Calculated properties

Li4CdGa2 [R-3m] / r²SCAN / magnetization M: 0.00 μB per atom